Computed values

Task: estimate the CCSD(T)//ωB97X-D3(BJ) result for the electron-induced loss of a singly charged bromine cation from gas-phase ZrBr$_3$ leaving neutral ZrBr$_2$ and 2 free electrons (remark: not checked against measurements).
Answer: 0 K thermochemical threshold energy 16.25 eV

Task: estimate the B2GP-PLYP-D3(BJ)//ωB97X-D3(BJ) result for the gas-phase DEA channel AlCl2(NH3) + e⁻ → AlCl2⁻ + NH3 (remark: not checked against measurements).
Answer: 0 K thermochemical threshold energy -1.10 eV

Task: estimate the PBE0-D3(BJ)//ωB97X-D3(BJ) result for dissociative attachment (e + RuCl → Ru + Cl⁻, gas phase) (remark: not checked against measurements; includes a large, rough spin-orbit shift; an atom's spin-orbit lowering may be too small).
Answer: 0 K thermochemical threshold energy 0.17 eV

Q: What does B2GP-PLYP-D3(BJ)//ωB97X-D3(BJ) give for the reaction AlF$_2$Cl(g) + e⁻ → AlFCl⁻(g) + F(g) (remark: not checked against measurements)?
A: The 0 K thermochemical threshold energy is 4.48 eV.

Task: estimate the B2GP-PLYP-D3(BJ)//ωB97X-D3(BJ) result for the F⁻ + SiF(OH)$_2$⁺ ion-pair channel of gas-phase SiF$_2$(OH)$_2$ under electron impact (remark: not checked against measurements).
Answer: 0 K thermochemical threshold energy 11.03 eV

Task: estimate the B2GP-PLYP-D3(BJ)//ωB97X-D3(BJ) result for the gas-phase dissociative ionization e⁻ + OtBu → tBu + O⁺ + 2 e⁻ (parent molecule: tert-butoxyl radical) (remark: not checked against measurements).
Answer: 0 K thermochemical threshold energy 17.44 eV

Task: estimate the ωB97M-V//ωB97X-D3(BJ) result for the Cl⁻ + CFCl$_2$⁺ ion-pair channel of gas-phase CFCl$_3$ under electron impact (remark: not checked against measurements).
Answer: 0 K thermochemical threshold energy 7.75 eV

Task: estimate the r²SCAN-D4//ωB97X-D3(BJ) result for gas-phase dissociative electron capture by Mo(allyl) producing allyl⁻ and a free Mo atom (remark: not checked against measurements).
Answer: 0 K thermochemical threshold energy 1.24 eV

Q: What does ωB97M-V//ωB97X-D3(BJ) give for the gas-phase dissociative ionization e⁻ + TiCpCl → TiCl⁺ + Cp + 2 e⁻ (remark: not checked against measurements; unsure, as CCSD(T) disagrees)?
A: The 0 K thermochemical threshold energy is 11.51 eV.

Q: What does PBE0-D3(BJ)//ωB97X-D3(BJ) give for the gas-phase dissociative electron attachment e⁻ + Zr(NMe2)2 → Zr(NMe2)⁻ + NMe2 (remark: not checked against measurements; a ground state's spin is unsure)?
A: The 0 K thermochemical threshold energy is 3.30 eV.

Task: estimate the r²SCAN-D4//ωB97X-D3(BJ) result for the gas-phase dissociative electron attachment e⁻ + SnMe3(NCO) → SnMe3⁻ + NCO (remark: not checked against measurements).
Answer: 0 K thermochemical threshold energy 2.51 eV

Q: What does CCSD(T)//ωB97X-D3(BJ) give for the gas-phase dissociative ionization e⁻ + SiH2Me → SiHMe⁺ + H + 2 e⁻ (remark: not checked against measurements)?
A: The 0 K thermochemical threshold energy is 11.25 eV.